Computed values

Within LDA, MgZr3C (space group Pm-3m) is found to have an electronic density of states near the Fermi level (within about 0.2 eV) of 0.553 states/eV per atom, an isotropic shear modulus μ (Hill approximation) of 87.08 GPa, a Hill-averaged Young's modulus of 214.5 GPa, a C11 of 283.0 GPa, a C12 of 58.17 GPa and a C44 of 73.33 GPa.